With MS1, we obtain for RbIBr$_2$ (#166) (+1.2% strain applied along the [0001] axis) an electron effective mass of 0.88 m_e.

With HSE06, we obtain for CrPdP (P-62m) (spins parallel) a N(E) within ~0.2 eV of E$_F$ of 0.131 states/eV per atom, a spin polarization near E$_F$ of -14.53 % and a maximum atom-resolved spin moment of 3.328 Bohr magnetons.